Computed values

SCAN run on BaB3C2N [C2] finished: formation energy = -0.67 eV/atom
r2SCAN+rVV10 run on monoclinic NbTe2 [C2/m] finished: bulk modulus = 41 GPa
r²SCAN run on lanthanum rhodium boride (LaRhB) [P4/nmm] finished: volume = 20.2 Å³/atom
the RPA on formation and cohesion (on r2SCAN's orbitals) run on Hf2Zr2CN3 [R-3m] (remark: from hcp Zr) finished: formation energy by the RPA = -1.66 eV per atom
r²SCAN run on HfNbCu2 intermetallic [C2] finished: formation energy = -0.08 eV/atom
r²SCAN run on Ni4Pt3 intermetallic [R-3m] finished: resistivity times mean free path = 7.4 10⁻¹⁶ Ω m², resistivity times mean free path, along the best axis = 5.9 10⁻¹⁶ Ω m², resistivity times mean free path, along the worst axis = 16.0 10⁻¹⁶ Ω m², spin polarisation of the current, negative for the minority spin = 24 %
r²SCAN run on vanadyl phosphate [C2/c] finished: bulk modulus = 135 GPa
r²SCAN run on NaMn2NS [P4mm] finished: shear modulus = 25 GPa, Young's modulus = 64 GPa